Relaxed structures from a DFT study of interstitial C near the interface of SiO2 on 4H-SiC(1-100)

They can include metastable forms and reference structures, such as a clean host or a free molecule. Learned potentials proposed many of the starting structures, and made any amorphous part.

A periodic cell (C81H4O69Si112), relaxed in HSE06:
266
Lattice="12.3112 0 0 0 10.0772 0 -0.1149 0.7693 25.09" pbc="T T T"
C 10.657 7.008 0.12
Si 4.499 5.296 0.21
C 1.454 7.17 0.246
C 4.571 7.195 0.163
H 3.017 10.021 0.188
Si 10.72 5.12 0.324
Si 7.597 5.189 0.267
Si 1.461 5.285 0.321
C 7.636 7.107 0.366
Si 2.997 2.786 1.14
C 6.046 4.594 1.095
Si 12.199 7.737 1.078
Si 3.022 7.765 1.126
Si 6.058 2.709 1.18
Si 12.261 2.657 1.165
C 9.131 4.575 1.165
C 12.268 4.553 1.181
C 3.006 4.677 1.207
Si 6.048 7.776 1.175
Si 9.211 7.751 1.158
C 3.003 9.635 1.216
C 12.178 9.624 1.191
C 6.114 9.666 1.181
C 9.159 9.655 1.191
Si 9.157 2.722 1.261
Si 1.453 0.188 2.044
Si 4.545 0.214 2.049
C 1.488 2.088 2.037
C 4.514 2.112 2.036
Si 7.625 0.193 2.104
Si 10.687 0.193 2.109
C 7.605 2.095 2.085
C 10.714 2.091 2.089
Si 6.07 5.231 2.917
Si 9.159 5.232 2.941
Si 12.247 5.213 2.949
C 3.015 7.146 2.928
C 6.08 7.129 2.936
C 9.183 7.128 2.929
C 12.222 7.112 2.887
Si 3.01 5.26 2.964
Si 1.476 2.714 3.822
Si 4.533 2.718 3.821
Si 7.622 2.716 3.846
Si 10.713 2.713 3.85
C 1.473 4.606 3.848
C 4.547 4.607 3.829
C 7.618 4.609 3.818
C 10.7 4.6 3.83
Si 10.716 7.743 3.83
Si 1.461 7.753 3.8
Si 4.544 7.763 3.829
Si 7.633 7.75 3.822
C 1.458 9.641 3.825
C 4.554 9.651 3.829
C 7.634 9.635 3.859
C 10.702 9.631 3.863
Si 3.005 0.192 4.71
Si 6.088 0.196 4.721
Si 9.172 0.191 4.744
Si 12.246 0.192 4.73
C 3.003 2.088 4.711
C 6.081 2.09 4.702
C 9.171 2.089 4.728
C 12.25 2.089 4.72
Si 1.473 5.234 5.621
Si 4.554 5.236 5.602
Si 7.633 5.236 5.6
Si 10.711 5.234 5.605
C 1.471 7.128 5.597
C 4.558 7.131 5.604
C 7.646 7.127 5.597
C 10.717 7.124 5.606
Si 3.008 2.712 6.48
Si 6.096 2.712 6.468
Si 9.182 2.713 6.501
Si 12.247 2.714 6.491
C 3.019 4.603 6.504
C 6.093 4.601 6.473
C 9.179 4.603 6.49
C 12.24 4.603 6.505
Si 3.018 7.749 6.492
Si 12.249 7.749 6.504
Si 6.106 7.753 6.483
Si 9.183 7.752 6.498
C 3.011 9.638 6.488
C 6.103 9.64 6.49
C 9.186 9.639 6.512
C 12.25 9.637 6.504
C 4.558 2.085 7.329
C 1.465 2.086 7.365
C 7.637 2.087 7.357
C 10.723 2.095 7.402
Si 1.475 10.269 7.383
Si 4.559 10.266 7.359
Si 7.645 10.27 7.379
Si 10.724 10.273 7.404
Si 6.101 5.232 8.24
Si 3.028 5.229 8.289
Si 9.189 5.235 8.269
Si 12.239 5.232 8.286
C 3.034 7.124 8.279
C 6.126 7.123 8.251
C 9.191 7.128 8.275
C 12.249 7.125 8.29
Si 1.462 2.703 9.131
Si 4.57 2.71 9.08
Si 7.643 2.713 9.124
C 7.636 4.602 9.098
Si 4.603 7.738 9.147
C 4.575 9.622 9.125
Si 10.732 2.718 9.19
C 1.465 4.593 9.153
C 4.587 4.601 9.169
C 10.708 4.611 9.214
Si 1.488 7.748 9.159
Si 7.656 7.754 9.163
Si 10.71 7.754 9.192
C 1.477 9.635 9.161
C 7.662 9.639 9.151
C 10.738 9.643 9.183
C 3.029 2.05 9.907
C 6.089 2.075 9.953
C 9.177 2.083 10.019
Si 3.039 10.232 10.01
Si 6.11 10.268 9.996
C -0.035 2.102 10.115
Si -0.042 10.275 10.095
Si 9.199 10.278 10.053
Si 7.637 5.24 10.844
Si 1.466 5.239 10.919
C 1.501 7.13 10.934
C 4.66 7.121 10.934
Si 4.636 5.227 10.979
Si 10.706 5.262 11.019
C 7.669 7.139 10.951
C 10.696 7.156 11.001
Si 3.022 2.705 11.601
Si 6.056 2.683 11.702
C 3.021 4.591 11.733
Si 9.199 2.688 11.787
C 9.112 4.566 11.773
Si 3.098 7.7 11.768
Si -0.043 7.765 11.816
C 3.061 9.572 11.791
C 6.128 9.684 11.762
C 9.211 9.701 11.845
Si -0.026 2.756 11.93
C 6.198 4.555 11.852
C 12.252 4.652 11.93
Si 6.17 7.812 11.856
Si 9.161 7.825 11.891
C -0.026 9.631 11.895
C 4.503 2.096 12.568
C 7.593 2.128 12.622
Si 4.58 10.286 12.642
C 1.608 2.062 12.654
C 10.722 2.089 12.719
Si 1.566 10.235 12.697
Si 7.638 10.342 12.669
Si 10.755 10.294 12.804
O 8.696 4.951 13.124
O 3.277 6.92 13.211
O 12.224 7.101 13.313
Si 2.984 5.333 13.436
Si 7.161 4.449 13.506
O 6.395 7.538 13.494
O 8.966 7.588 13.528
Si 0.078 5.507 13.617
H 10.649 2.486 13.74
O 2.125 2.538 13.931
O 7.312 2.839 13.861
H 4.618 9.84 14.047
Si 3.768 2.783 14.105
O 1.563 5.252 14.182
O 1.755 9.774 14.238
O 7.608 9.761 14.192
O 4.008 4.406 14.301
Si 7.669 8.139 14.375
O 10.835 9.821 14.377
O 11.406 5.081 14.822
O 6.685 5.121 14.855
O 4.252 2.072 15.445
O 2.866 7.763 15.662
Si 1.825 9.012 15.662
O 0.305 8.517 15.94
Si 11.255 9.399 15.89
O 7.717 7.922 15.986
Si 11.391 4.667 16.384
Si 6.16 5.151 16.376
O 5.135 6.401 16.414
O 11.081 3.081 16.466
O 10.067 8.638 16.646
O 11.593 0.611 16.782
Si 4.051 7.528 16.753
O 2.353 10.056 16.798
Si 4.259 2.81 16.884
O 5.533 3.776 16.945
O 2.992 3.798 17.026
O 4.716 9.015 17.005
O 0.511 4.911 17.14
O 10.185 5.42 17.125
O 7.479 5.262 17.255
Si 8.622 8.36 17.31
Si 11.746 2.017 17.482
Si 3.706 10.11 17.712
O 0.968 2.426 17.781
Si 1.608 3.914 17.825
O 4.264 1.545 17.896
Si 8.847 5.506 18.026
O 3.278 7.112 18.115
O 8.082 9.659 18.163
O 8.743 7.11 18.368
O 11.039 2.071 18.93
O 8.923 4.343 19.17
O 3.434 9.527 19.199
O 1.991 4.352 19.331
Si 3.584 7.926 19.485
Si 8.159 10.178 19.736
O 5.146 7.561 19.778
O 8.059 1.777 19.963
O 12.093 8.275 20.238
O 9.619 9.612 20.204
Si 8.693 3.289 20.408
Si 11.403 2.197 20.508
O 2.419 7.514 20.507
O 6.989 9.373 20.561
Si 1.354 4.372 20.815
O 0.327 3.138 20.898
Si 11.046 9.345 20.912
O 11.747 0.717 21.048
O 0.552 5.776 20.969
Si 0.903 7.358 21.019
Si 6.08 8.072 21.013
O 10.077 2.87 21.138
O 7.991 4.309 21.517
O 7.056 6.834 21.465
O 2.515 4.159 21.951
O 4.843 8.371 22.033
Si 7.97 5.76 22.275
O 10.793 8.724 22.374
O 9.437 6.48 22.591
O 0.868 7.814 22.56
O 2.932 9.188 23.333
Si 9.977 7.826 23.38
Si 2.755 4.505 23.513
O 6.473 8.719 23.529
O 8.578 8.707 23.466
Si 4.54 8.961 23.539
Si 1.435 8.813 23.678
O 0.643 10.252 23.685
O 4.942 10.572 23.69
O 4.091 5.421 23.797
O 7.376 5.551 23.78
O 10.431 0.88 23.913
O 7.6 1.011 23.917
O 1.447 5.385 23.926
H 10.69 5.25 24.091
C 7.496 8.421 24.118
Si 11.927 1.04 24.576
Si 6.1 1.166 24.572
Si 9.031 1.259 24.639
O 2.851 3.259 24.588
O 12.18 2.652 24.78
O 5.897 2.77 24.789
O 9.079 2.875 24.846

A periodic cell (C81H4O69Si112, charge -1, net moment 1 μB), relaxed in HSE06:
266
Lattice="12.3112 0 0 0 10.0772 0 -0.1149 0.7693 25.09" pbc="T T T"
C 4.594 7.194 0.136
Si 7.625 5.196 0.207
Si 4.516 5.29 0.186
C 7.716 7.103 0.199
H 3.013 10.031 0.188
Si 1.454 5.297 0.325
C 1.441 7.181 0.264
Si 10.718 5.149 0.388
C 10.721 7.035 0.377
Si 6.072 2.701 1.147
Si 3.005 2.794 1.134
C 6.061 4.584 1.063
Si 3.036 7.767 1.109
Si 6.145 7.77 1.056
Si 12.266 2.656 1.184
C 12.28 4.539 1.195
C 9.132 4.557 1.175
C 3.014 4.686 1.196
Si 9.174 7.77 1.166
Si 12.246 7.762 1.208
C 3.017 9.637 1.213
C 12.2 9.646 1.224
C 6.138 9.66 1.172
C 9.164 9.67 1.208
Si 9.16 2.715 1.257
Si 4.568 0.209 2.029
C 1.506 2.093 2.045
C 4.526 2.109 2.019
Si 1.474 0.2 2.052
Si 7.634 0.197 2.101
Si 10.691 0.196 2.12
C 7.605 2.094 2.085
C 10.718 2.09 2.101
Si 6.091 5.228 2.878
Si 9.161 5.23 2.935
C 3.034 7.148 2.918
C 6.119 7.127 2.868
C 9.188 7.124 2.943
Si 12.264 5.209 2.962
Si 3.026 5.262 2.953
C 12.262 7.109 2.967
Si 1.493 2.714 3.823
Si 4.549 2.718 3.803
Si 7.628 2.717 3.837
C 4.566 4.608 3.814
C 7.623 4.605 3.816
C 10.709 4.601 3.835
Si 7.642 7.743 3.807
Si 10.72 7.74 3.842
Si 1.496 7.754 3.827
Si 4.582 7.759 3.785
C 1.478 9.642 3.834
C 4.573 9.649 3.816
Si 10.72 2.714 3.851
C 1.494 4.604 3.853
C 7.644 9.632 3.86
C 10.713 9.629 3.875
Si 3.027 0.191 4.703
Si 6.101 0.194 4.713
Si 9.179 0.19 4.742
Si 12.26 0.192 4.73
C 3.023 2.087 4.708
C 6.09 2.088 4.7
C 9.177 2.088 4.729
C 12.262 2.089 4.722
Si 1.489 5.234 5.621
Si 4.57 5.235 5.585
Si 7.639 5.235 5.59
Si 10.719 5.234 5.604
C 1.495 7.128 5.616
C 4.578 7.131 5.58
C 7.651 7.127 5.593
C 10.726 7.123 5.619
Si 3.023 2.712 6.474
Si 6.104 2.711 6.461
Si 9.189 2.713 6.496
Si 12.258 2.714 6.488
C 3.035 4.603 6.501
C 6.101 4.599 6.47
C 9.186 4.602 6.489
C 12.251 4.604 6.505
Si 3.042 7.748 6.486
Si 12.262 7.748 6.505
Si 6.116 7.752 6.473
Si 9.188 7.75 6.494
C 3.028 9.637 6.486
C 6.112 9.639 6.488
C 9.194 9.639 6.513
C 12.263 9.637 6.506
C 4.569 2.084 7.33
C 1.478 2.086 7.363
C 7.644 2.086 7.356
C 10.732 2.094 7.401
Si 1.489 10.268 7.379
Si 4.57 10.266 7.357
Si 7.653 10.27 7.375
Si 10.734 10.272 7.401
Si 6.107 5.231 8.234
C 6.13 7.123 8.246
Si 3.039 5.228 8.284
Si 9.194 5.234 8.264
Si 12.247 5.232 8.284
C 3.047 7.123 8.275
C 9.196 7.127 8.273
C 12.259 7.124 8.292
Si 1.471 2.702 9.128
Si 4.577 2.709 9.078
Si 7.649 2.713 9.119
C 7.641 4.6 9.095
Si 4.609 7.737 9.144
C 4.581 9.621 9.125
C 7.668 9.638 9.147
Si 10.738 2.718 9.186
C 1.474 4.593 9.152
C 4.594 4.599 9.168
C 10.714 4.61 9.213
Si 1.499 7.748 9.155
Si 7.661 7.753 9.153
Si 10.717 7.753 9.187
C 1.487 9.634 9.16
C 10.745 9.643 9.182
C 3.037 2.05 9.91
C 6.096 2.074 9.952
C 9.182 2.083 10.017
Si 3.046 10.231 10.011
Si 6.116 10.268 9.991
Si 9.205 10.278 10.048
C -0.028 2.102 10.112
Si -0.033 10.275 10.093
Si 7.639 5.238 10.839
Si 1.47 5.239 10.917
C 1.507 7.13 10.932
C 4.658 7.118 10.93
C 7.671 7.138 10.937
Si 4.638 5.224 10.976
Si 10.708 5.26 11.017
C 10.7 7.155 10.995
Si 3.024 2.702 11.605
Si 6.059 2.68 11.701
C 3.023 4.591 11.736
Si 9.201 2.687 11.785
C 6.2 4.552 11.847
C 9.112 4.566 11.773
Si 3.101 7.7 11.771
Si -0.039 7.766 11.809
Si 6.169 7.81 11.835
C 3.065 9.572 11.794
C 6.13 9.683 11.756
C 9.215 9.701 11.838
Si -0.022 2.754 11.928
C 12.255 4.652 11.928
Si 9.164 7.824 11.875
C -0.022 9.63 11.895
C 4.507 2.096 12.572
C 7.595 2.124 12.623
Si 4.585 10.285 12.644
C 1.609 2.053 12.658
C 10.725 2.09 12.713
Si 1.57 10.222 12.711
Si 7.64 10.335 12.666
Si 10.757 10.294 12.801
O 8.692 4.944 13.125
O 3.272 6.927 13.221
O 12.229 7.105 13.307
Si 2.982 5.338 13.44
Si 7.153 4.448 13.505
O 6.383 7.518 13.463
O 8.963 7.574 13.505
Si 0.075 5.512 13.616
H 10.654 2.483 13.736
O 2.124 2.537 13.932
O 7.309 2.837 13.86
H 4.629 9.839 14.049
Si 3.767 2.785 14.109
O 1.558 5.25 14.18
O 1.758 9.727 14.245
O 7.604 9.736 14.181
O 4.003 4.409 14.3
Si 7.655 8.11 14.345
O 10.83 9.838 14.374
O 6.649 5.125 14.838
O 11.393 5.107 14.816
O 4.235 2.085 15.455
Si 1.796 9 15.697
O 2.812 7.73 15.764
O 7.672 7.841 15.936
Si 11.203 9.409 15.903
O 0.261 8.535 15.959
O 11.078 3.08 16.408
Si 11.373 4.67 16.376
Si 6.142 5.168 16.371
O 5.115 6.414 16.423
O 9.979 8.655 16.601
O 11.52 0.61 16.817
Si 4.04 7.536 16.832
O 2.322 10.071 16.803
Si 4.242 2.834 16.893
O 5.521 3.788 16.937
O 2.989 3.841 17.044
O 4.68 9.043 17.009
O 0.492 4.909 17.134
O 10.17 5.407 17.131
O 7.479 5.253 17.218
Si 8.534 8.339 17.265
Si 11.735 2.037 17.457
O 0.98 2.406 17.681
Si 3.673 10.133 17.727
Si 1.584 3.904 17.816
O 4.233 1.572 17.899
Si 8.824 5.504 18.027
O 7.838 9.608 18.025
O 3.371 7.134 18.242
O 8.715 7.111 18.337
O 11.079 2.214 18.91
O 8.876 4.346 19.168
O 3.396 9.59 19.217
O 1.906 4.29 19.345
Si 3.649 8.012 19.601
O 9.713 9.793 19.615
Si 8.112 10.161 19.572
O 7.967 1.755 19.809
O 5.205 7.769 19.92
O 12.017 8.286 20.198
Si 8.59 3.222 20.342
Si 11.34 2.216 20.511
O 2.393 7.62 20.549
O 7.17 9.316 20.597
Si 10.885 9.385 20.657
Si 1.287 4.385 20.835
O 11.655 0.704 20.99
O 0.227 3.178 20.988
O 0.556 5.827 20.953
Si 0.858 7.425 21.001
O 9.963 2.806 21.1
Si 6.196 8.098 21.273
O 6.88 6.595 21.373
O 7.804 4.12 21.468
O 10.007 8.822 21.86
O 2.47 4.161 21.951
O 4.789 8.347 22.122
Si 7.841 5.593 22.194
O 9.316 6.332 22.263
O 0.722 7.918 22.525
Si 9.495 7.813 22.981
O 6.847 8.491 23.09
O 2.846 9.214 23.367
Si 2.738 4.516 23.505
Si 4.428 8.95 23.558
Si 1.336 8.829 23.687
O 0.626 10.3 23.69
O 5.009 10.483 23.693
O 4.088 5.41 23.781
O 7.41 5.398 23.765
C 7.895 8.208 23.831
O 10.435 0.877 23.914
O 7.63 0.951 23.89
O 1.447 5.421 23.92
H 10.636 5.478 24.076
O 10.711 8.052 24.059
Si 11.91 1.05 24.598
Si 6.148 1.12 24.561
Si 9.035 1.231 24.638
O 2.831 3.269 24.583
O 5.916 2.726 24.77
O 12.167 2.662 24.8
O 9.072 2.851 24.851

A periodic cell (C81H4O69Si112, charge -2), relaxed in HSE06:
266
Lattice="12.3112 0 0 0 10.0772 0 -0.1149 0.7693 25.09" pbc="T T T"
Si 4.487 5.31 0.197
C 1.444 7.219 0.248
C 4.563 7.207 0.229
H 3.019 10.053 0.204
Si 10.656 5.247 0.315
Si 1.429 5.332 0.316
C 10.645 7.144 0.322
C 7.683 7.41 0.398
C 6.037 4.586 1.014
Si 2.989 2.827 1.149
C 9.087 4.555 1.087
Si 3.012 7.791 1.146
Si 12.211 7.807 1.149
Si 6.045 2.701 1.157
Si 9.167 2.735 1.247
Si 12.258 2.719 1.167
C 12.235 4.604 1.166
C 2.984 4.714 1.204
Si 6.09 7.787 1.184
Si 9.196 7.933 1.207
C 3.012 9.664 1.231
C 6.122 9.68 1.247
C 12.21 9.691 1.219
C 9.211 9.795 1.264
C 1.488 2.135 2.049
C 4.502 2.135 2.042
Si 1.466 0.238 2.053
Si 4.555 0.239 2.059
Si 7.638 0.242 2.125
Si 10.726 0.272 2.138
C 7.597 2.13 2.088
C 10.735 2.149 2.105
Si 6.084 5.253 2.848
Si 9.119 5.27 2.851
Si 12.232 5.25 2.932
C 3.003 7.176 2.948
C 12.234 7.15 2.933
Si 3.003 5.289 2.957
C 6.07 7.144 2.961
C 9.162 7.172 2.951
Si 1.474 2.749 3.823
Si 4.532 2.749 3.812
Si 7.619 2.752 3.831
Si 10.711 2.765 3.844
C 1.464 4.638 3.848
C 4.552 4.635 3.807
C 7.611 4.638 3.795
C 10.675 4.648 3.806
Si 1.461 7.786 3.822
Si 4.545 7.783 3.831
Si 7.624 7.771 3.828
Si 10.703 7.773 3.832
C 1.464 9.676 3.841
C 4.552 9.675 3.845
C 7.638 9.663 3.881
C 10.713 9.666 3.883
Si 3.009 0.22 4.714
Si 6.091 0.222 4.721
Si 9.176 0.222 4.744
Si 12.25 0.225 4.737
C 3.004 2.117 4.716
C 6.079 2.117 4.702
C 9.169 2.12 4.726
C 12.247 2.124 4.727
Si 1.468 5.26 5.613
Si 4.557 5.258 5.579
Si 7.629 5.262 5.573
Si 10.699 5.265 5.581
C 1.473 7.155 5.616
C 4.551 7.152 5.614
C 7.64 7.151 5.611
C 10.716 7.154 5.616
Si 3.009 2.735 6.475
Si 6.095 2.734 6.459
Si 9.18 2.737 6.49
Si 12.246 2.74 6.488
C 3.019 4.625 6.497
C 6.092 4.622 6.464
C 9.174 4.626 6.48
C 12.232 4.629 6.499
Si 3.018 7.77 6.498
Si 6.102 7.772 6.48
Si 9.18 7.774 6.493
Si 12.248 7.773 6.505
C 3.013 9.66 6.498
C 6.102 9.661 6.496
C 9.189 9.663 6.518
C 12.255 9.661 6.514
C 4.558 2.104 7.331
C 1.465 2.107 7.368
C 7.636 2.106 7.355
C 10.722 2.115 7.403
Si 1.478 10.289 7.386
Si 4.56 10.285 7.359
Si 7.646 10.29 7.373
Si 10.727 10.294 7.403
Si 6.101 5.247 8.227
Si 3.029 5.245 8.279
Si 12.237 5.249 8.277
Si 9.187 5.251 8.255
C 3.033 7.138 8.286
C 6.122 7.138 8.251
C 9.193 7.144 8.272
C 12.253 7.141 8.294
Si 1.464 2.716 9.13
Si 4.57 2.723 9.078
Si 7.643 2.727 9.117
C 1.466 4.607 9.149
C 7.636 4.614 9.091
Si 4.601 7.75 9.144
Si 7.657 7.767 9.147
C 4.576 9.635 9.127
C 7.664 9.653 9.147
Si 10.732 2.731 9.185
C 4.588 4.612 9.164
C 10.706 4.623 9.21
Si 1.49 7.76 9.163
Si 10.714 7.767 9.183
C 1.482 9.647 9.166
C 10.743 9.657 9.186
C 3.031 2.063 9.914
C 6.089 2.085 9.952
C 9.176 2.095 10.017
Si 3.043 10.243 10.012
Si 6.113 10.279 9.99
Si 9.202 10.29 10.046
C -0.034 2.11 10.114
Si -0.034 10.282 10.097
Si 7.638 5.245 10.835
Si 1.47 5.245 10.914
C 1.504 7.136 10.941
C 4.656 7.124 10.928
C 7.671 7.145 10.926
Si 4.637 5.23 10.972
Si 10.706 5.266 11.012
C 10.703 7.161 10.986
Si 3.023 2.707 11.612
Si 6.057 2.683 11.702
C 3.023 4.597 11.736
Si 9.199 2.69 11.786
C 6.199 4.556 11.844
C 9.11 4.57 11.774
Si 3.103 7.706 11.772
Si -0.044 7.764 11.818
Si 6.17 7.813 11.825
C 3.071 9.578 11.79
C 6.133 9.687 11.754
C 9.219 9.706 11.834
Si -0.023 2.754 11.928
C -0.054 4.649 11.917
Si 9.168 7.83 11.854
C -0.013 9.63 11.9
C 4.506 2.101 12.581
C 7.593 2.122 12.624
Si 4.589 10.288 12.644
C 1.609 2.052 12.667
C 10.723 2.089 12.714
Si 1.583 10.217 12.722
Si 7.644 10.331 12.667
Si 10.765 10.291 12.798
O 8.689 4.94 13.127
O 3.28 6.937 13.223
O 12.2 7.085 13.309
Si 2.99 5.347 13.44
O 6.393 7.504 13.446
Si 7.149 4.446 13.504
O 8.98 7.561 13.475
Si 0.077 5.491 13.606
H 10.654 2.48 13.738
O 2.12 2.543 13.94
O 7.305 2.835 13.859
H 4.64 9.837 14.047
Si 3.764 2.787 14.124
O 1.565 5.266 14.171
O 1.825 9.7 14.244
O 7.615 9.711 14.175
O 3.999 4.411 14.307
Si 7.674 8.082 14.321
O 10.872 9.812 14.358
O 11.421 5 14.791
O 6.635 5.115 14.834
O 4.225 2.078 15.467
Si 1.874 8.965 15.7
O 2.89 7.695 15.815
O 7.723 7.761 15.892
O 0.339 8.486 15.92
Si 11.269 9.337 15.87
Si 11.412 4.594 16.363
Si 6.184 5.127 16.387
O 11.091 3.011 16.456
O 5.179 6.386 16.486
O 10.078 8.501 16.516
O 11.55 0.534 16.797
O 2.381 10.042 16.804
Si 4.268 2.801 16.919
O 5.556 3.745 16.934
Si 4.105 7.503 16.908
O 3.034 3.822 17.107
O 0.531 4.845 17.109
O 10.222 5.386 17.068
O 4.735 9.014 17.077
O 7.546 5.164 17.191
Si 8.628 8.247 17.197
Si 11.782 1.947 17.468
O 1.029 2.341 17.631
Si 1.601 3.843 17.831
Si 3.704 10.094 17.775
O 4.266 1.536 17.92
O 7.998 9.571 17.875
Si 8.895 5.434 17.995
O 8.763 7.041 18.294
O 3.469 7.094 18.326
O 11.187 2.054 18.944
O 9.014 4.249 19.089
O 3.371 9.549 19.248
O 1.85 4.209 19.373
Si 8.181 10.069 19.455
O 8.053 1.66 19.608
O 9.758 9.669 19.638
Si 3.671 7.987 19.7
O 12.138 8.244 20.099
Si 8.641 3.086 20.211
O 5.144 7.815 20.215
O 7.116 9.261 20.329
Si 11.363 2.062 20.561
O 2.416 7.544 20.622
Si 10.909 9.194 20.684
Si 1.249 4.311 20.875
O 0.226 3.068 21.047
O 0.547 5.766 20.994
Si 0.862 7.371 21.016
O 9.966 2.682 21.059
O 11.621 10.634 21.083
O 7.725 3.894 21.26
O 6.8 6.334 21.262
Si 6.485 7.992 21.343
O 10.199 8.327 21.771
O 2.451 4.118 21.977
Si 7.736 5.311 22.095
O 9.16 6.064 22.346
O 7.782 8.319 22.43
O 0.69 7.925 22.526
O 5.354 8.186 22.567
Si 9.193 7.66 22.938
O 2.92 9.062 23.224
Si 2.72 4.529 23.516
O 7.23 4.817 23.594
Si 1.382 8.83 23.649
Si 4.473 8.893 23.646
O 0.723 10.334 23.715
O 4.045 5.456 23.784
O 5.007 10.445 23.765
O 10.468 0.923 23.914
O 1.424 5.43 23.922
O 7.646 0.884 23.956
H 10.689 5.593 24.007
O 10.425 8.255 24.035
C 7.941 7.315 24.507
Si 6.16 1.08 24.619
Si 11.949 1.08 24.585
O 2.833 3.292 24.603
Si 9.064 1.251 24.652
O 5.893 2.679 24.809
O 12.19 2.699 24.794
O 9.074 2.867 24.843
Si 7.427 5.669 24.974
